First-principles data

ErOBr (space group P4/nmm) was studied in r²SCAN+rVV10, where its energy of formation equals -3.32 eV/atom.